| formula | case | functional | remark | result |
|---|---|---|---|---|
| InGaZnO4 (amorphous, quench rate = 270 K/ps) | hydroxyl's O at interstitial H (charge +1) | r²SCAN | such values missed their lab check; a learned potential made the glass; some sites include a lasting rearrangement of the glass | ¹⁷O NMR quadrupolar coupling magnitude abs(C_Q), averaged over 32 sites 5.56 MHz; min abs(C_Q) of ¹⁷O over 32 sites 2.76 MHz; largest absolute ¹⁷O NQCC (C_Q) of 32 oxygen sites 7.03 MHz; standard deviation (1σ) of the magnitude of the ¹⁷O quadrupolar coupling constant C_Q over 32 sites 0.97 MHz; 6-site mean of the magnitude of C_Q = eQV_zz/h for O-17 bound to 2 In and 1 Zn 5.35 MHz; 4-site mean of the magnitude of C_Q = eQV_zz/h for O-17 bound to 1 In and 1 Ga 6.27 MHz |
| amorphous InGaZnO_x (In/Ga/Zn molar ratio 2/1/2) | hydroxyl's O at interstitial H (charge +1) | LAK on r2SCAN geometries | such values missed their lab check; a learned potential made the glass; some sites aren't minima in HSE06; some sites include a lasting rearrangement of the glass | ¹⁷O NMR quadrupolar coupling magnitude abs(C_Q), averaged over 14 sites 5.19 MHz; min abs(C_Q) of ¹⁷O over 14 sites 3.58 MHz; largest absolute ¹⁷O NQCC (C_Q) of 14 oxygen sites 6.98 MHz; standard deviation (1σ) of the magnitude of the ¹⁷O quadrupolar coupling constant C_Q over 14 sites 0.84 MHz; 3-site mean of the magnitude of C_Q = eQV_zz/h for O-17 bound to 2 In and 1 Zn 4.66 MHz; 3-site mean of the magnitude of C_Q = eQV_zz/h for O-17 bound to 1 In and 1 Zn 5.34 MHz |
| amorphous InGaZnO_x (In/Ga/Zn molar ratio 1/1/2) | hydroxyl's O at interstitial H (charge -1; with two electrons trapped on metals) | LAK on r2SCAN geometries | such values missed their lab check; a learned potential made the glass; some sites may ionize in a larger cell; some sites aren't minima in HSE06; most sites include a lasting rearrangement of the glass; most sites are probably less stable than at charge +1 | ¹⁷O NMR quadrupolar coupling magnitude abs(C_Q), averaged over 21 sites 5.82 MHz; min abs(C_Q) of ¹⁷O over 21 sites 3.16 MHz; largest absolute ¹⁷O NQCC (C_Q) of 21 oxygen sites 7.25 MHz; standard deviation (1σ) of the magnitude of the ¹⁷O quadrupolar coupling constant C_Q over 21 sites 1.06 MHz; size of the quadrupole coupling C_Q of ¹⁷O (mean over the 4 sites where it's bonded to 1 In, 1 Ga and 1 Zn) 5.29 MHz; 9-site mean of the magnitude of C_Q = eQV_zz/h for O-17 bound to 1 In and 2 Zn 5.88 MHz |
| amorphous In-Ga-Zn oxide (In:Ga:Zn = 4:1:1) | O atom (of those within 4 Å) whose 1s level changes most at interstitial H (charge -1) | LAK on r2SCAN geometries | such values missed their lab check; a learned potential made the glass; some sites aren't minima in HSE06; some sites include a lasting rearrangement of the glass; most sites probably have a lower form | ¹⁷O NMR quadrupolar coupling magnitude abs(C_Q), averaged over 16 sites 3.28 MHz; min abs(C_Q) of ¹⁷O over 16 sites 1.51 MHz; largest absolute ¹⁷O NQCC (C_Q) of 16 oxygen sites 5.89 MHz; standard deviation (1σ) of the magnitude of the ¹⁷O quadrupolar coupling constant C_Q over 16 sites 1.40 MHz; 3-site mean of the magnitude of C_Q = eQV_zz/h for O-17 bound to 2 In and 1 Zn 2.91 MHz; size of the quadrupole coupling C_Q of ¹⁷O (mean over the 3 sites where it's bonded to 4 In) 2.49 MHz |
| amorphous InGaZnO_x (In/Ga/Zn molar ratio 10/1/1) | hydroxyl's O at an O vacancy holding two H (charge +2) | r²SCAN | such values missed their lab check; a learned potential made the glass | ¹⁷O NMR quadrupolar coupling magnitude abs(C_Q), averaged over 4 sites 5.20 MHz; min abs(C_Q) of ¹⁷O over 4 sites 2.39 MHz; largest absolute ¹⁷O NQCC (C_Q) of 4 oxygen sites 6.86 MHz; standard deviation (1σ) of the magnitude of the ¹⁷O quadrupolar coupling constant C_Q over 4 sites 2.03 MHz |
| amorphous InGaZnO_x (In/Ga/Zn molar ratio 1/4/1) | O atom (of those within 4 Å) whose 1s level changes most at an O vacancy holding one H (charge -1; with two electrons trapped on metals) | HSE06 on r2SCAN geometries | such values missed their lab check; a learned potential made the glass; some sites may ionize in a larger cell; some sites include a lasting rearrangement of the glass; most sites are probably less stable than at charge +1 | ¹⁷O NMR quadrupolar coupling magnitude abs(C_Q), averaged over 6 sites 5.21 MHz; min abs(C_Q) of ¹⁷O over 6 sites 2.91 MHz; largest absolute ¹⁷O NQCC (C_Q) of 6 oxygen sites 7.01 MHz; standard deviation (1σ) of the magnitude of the ¹⁷O quadrupolar coupling constant C_Q over 6 sites 1.45 MHz |
| amorphous In-Ga oxide (In:Ga = 3:1) | hydroxyl's O at interstitial H (charge +1) | LAK on r2SCAN geometries | such values missed their lab check; a learned potential made the glass; some sites aren't minima in HSE06; some sites include a lasting rearrangement of the glass | ¹⁷O NMR quadrupolar coupling magnitude abs(C_Q), averaged over 16 sites 5.50 MHz; min abs(C_Q) of ¹⁷O over 16 sites 4.12 MHz; largest absolute ¹⁷O NQCC (C_Q) of 16 oxygen sites 7.16 MHz; standard deviation (1σ) of the magnitude of the ¹⁷O quadrupolar coupling constant C_Q over 16 sites 0.92 MHz; 4-site mean of the magnitude of C_Q = eQV_zz/h for O-17 bound to 2 In and 1 Ga 5.10 MHz; size of the quadrupole coupling C_Q of ¹⁷O (mean over the 9 sites where it's bonded to 3 In) 5.32 MHz |
| amorphous oxide of In and Zn in the atomic ratio 1:3 | hydroxyl's O at an O vacancy holding two H (charge +2) | LAK on r2SCAN geometries | such values missed their lab check; a learned potential made the glass | ¹⁷O NMR quadrupolar coupling magnitude abs(C_Q), averaged over 4 sites 5.48 MHz; min abs(C_Q) of ¹⁷O over 4 sites 4.33 MHz; largest absolute ¹⁷O NQCC (C_Q) of 4 oxygen sites 6.12 MHz; standard deviation (1σ) of the magnitude of the ¹⁷O quadrupolar coupling constant C_Q over 4 sites 0.79 MHz |
| amorphous InGaZnO_x (In/Ga/Zn molar ratio 1/3/6) | O atom (of those within 4 Å) whose 1s level changes most at an O vacancy (charge +2) | r²SCAN | such values missed their lab check; a learned potential made the glass; some sites aren't minima in HSE06; some sites include a lasting rearrangement of the glass | ¹⁷O NMR quadrupolar coupling magnitude abs(C_Q), averaged over 17 sites 3.82 MHz; min abs(C_Q) of ¹⁷O over 17 sites 1.52 MHz; largest absolute ¹⁷O NQCC (C_Q) of 17 oxygen sites 6.26 MHz; standard deviation (1σ) of the magnitude of the ¹⁷O quadrupolar coupling constant C_Q over 17 sites 1.38 MHz; 3-site mean of the magnitude of C_Q = eQV_zz/h for O-17 bound to 2 Ga and 1 Zn 4.91 MHz; size of the quadrupole coupling C_Q of ¹⁷O (mean over the 3 sites where it's bonded to 1 In, 1 Ga and 1 Zn) 5.01 MHz |
| amorphous InGaZnO_x (In/Ga/Zn molar ratio 2/1/3) | O atom (of those within 4 Å) whose 1s level changes most at an O vacancy (charge +2) | r²SCAN | such values missed their lab check; a learned potential made the glass; some sites include a lasting rearrangement of the glass | ¹⁷O NMR quadrupolar coupling magnitude abs(C_Q), averaged over 8 sites 2.29 MHz; min abs(C_Q) of ¹⁷O over 8 sites 1.38 MHz; largest absolute ¹⁷O NQCC (C_Q) of 8 oxygen sites 4.36 MHz; standard deviation (1σ) of the magnitude of the ¹⁷O quadrupolar coupling constant C_Q over 8 sites 1.05 MHz |
| amorphous InGaZnO_x (In/Ga/Zn molar ratio 2/3/1) | O atom (of those within 4 Å) whose 1s level changes most at an O vacancy holding one H (charge +1) | r²SCAN | such values missed their lab check; a learned potential made the glass; some sites include a lasting rearrangement of the glass | ¹⁷O NMR quadrupolar coupling magnitude abs(C_Q), averaged over 6 sites 5.37 MHz; min abs(C_Q) of ¹⁷O over 6 sites 4.77 MHz; largest absolute ¹⁷O NQCC (C_Q) of 6 oxygen sites 5.87 MHz; standard deviation (1σ) of the magnitude of the ¹⁷O quadrupolar coupling constant C_Q over 6 sites 0.38 MHz |
| amorphous InGaZnO_x (In/Ga/Zn molar ratio 2/1/1) | O atom (of those within 4 Å) whose 1s level changes most at an O vacancy holding one H (charge +1) | r²SCAN | such values missed their lab check; a learned potential made the glass; some sites include a lasting rearrangement of the glass | ¹⁷O NMR quadrupolar coupling magnitude abs(C_Q), averaged over 20 sites 3.06 MHz; min abs(C_Q) of ¹⁷O over 20 sites 0.62 MHz; largest absolute ¹⁷O NQCC (C_Q) of 20 oxygen sites 6.12 MHz; standard deviation (1σ) of the magnitude of the ¹⁷O quadrupolar coupling constant C_Q over 20 sites 1.42 MHz; size of the quadrupole coupling C_Q of ¹⁷O (mean over the 4 sites where it's bonded to 2 In, 1 Ga and 1 Zn) 2.73 MHz; 3-site mean of the magnitude of C_Q = eQV_zz/h for O-17 bound to 2 In and 2 Zn 1.47 MHz |
| amorphous-phase Ga2O3 | hydroxyl's O at interstitial H (charge +1) | HSE06 on r2SCAN geometries | such values missed their lab check; a learned potential made the glass; some sites include a lasting rearrangement of the glass | ¹⁷O NMR quadrupolar coupling magnitude abs(C_Q), averaged over 16 sites 6.16 MHz; min abs(C_Q) of ¹⁷O over 16 sites 3.15 MHz; largest absolute ¹⁷O NQCC (C_Q) of 16 oxygen sites 7.83 MHz; standard deviation (1σ) of the magnitude of the ¹⁷O quadrupolar coupling constant C_Q over 16 sites 1.12 MHz |
| amorphous InGaZnO_x (In/Ga/Zn molar ratio 1/3/2) | O atom (of those within 4 Å) whose 1s level changes most at an O vacancy (charge +2) | HSE06 on r2SCAN geometries | such values missed their lab check; a learned potential made the glass; some sites include a lasting rearrangement of the glass | 3-site mean of the magnitude of C_Q = eQV_zz/h for O-17 bound to 1 In and 2 Ga 5.40 MHz; size of the quadrupole coupling C_Q of ¹⁷O (mean over the 3 sites where it's bonded to 1 In, 2 Ga and 1 Zn) 2.34 MHz |
| amorphous oxide of Ga and Zn in the atomic ratio 2:1 | hydroxyl's O at interstitial H (charge +1) | LAK on r2SCAN geometries | such values missed their lab check; a learned potential made the glass; some sites include a lasting rearrangement of the glass | ¹⁷O NMR quadrupolar coupling magnitude abs(C_Q), averaged over 6 sites 5.20 MHz; min abs(C_Q) of ¹⁷O over 6 sites 3.66 MHz; largest absolute ¹⁷O NQCC (C_Q) of 6 oxygen sites 6.13 MHz; standard deviation (1σ) of the magnitude of the ¹⁷O quadrupolar coupling constant C_Q over 6 sites 0.94 MHz |